Computed values

Q: What does DFT-PBEsol give for Lu3ScS4 in Pm-3m (remark: doubtful: it includes the strain energy of another functional's geometry)?
A: The enthalpy of mixing ΔH_mix from the Fm-3m end members ScS and LuS is 4.197 meV atom⁻¹.